DFT results

orthorhombic SnGeO2 in Cmc2_1 was studied in GW (G0W0 from PBE), where its calculated smallest direct gap equals 2.673 eV.

Au2PbSnO4 in P-3m1 (at 5 GPa) was studied in MACE-MPA-0 (machine-learned potential), where its volume equals 16.2 Å³/atom.

xifengite (Fe5Si3) (-1% isotropic strain within the (0001) plane) was studied in DFT-PBE, where its density of states within about 0.4 eV of the Fermi level equals 0.856 states/eV per atom, its spin polarisation near the Fermi level equals -43.95 %, its largest spin moment on one atom equals 1.816 μB, its energy relative to the unstrained cell equals 2.597 meV/atom and its mean in-plane stress, positive in tension equals -4.030 GPa. In experiments on unstrained Fe5Si3 (D8_8 (Mn5Si3 type), P63/mcm), the ordered moment is 1.55 μB (for Fe, 0 K, 6g site).

layered LiNbO2 (+1% (0001) biaxial strain, out-of-plane dimension fixed) was studied in DFT-PBE (remark: without LO-TO splitting), where its top optical phonon equals 672 cm-1.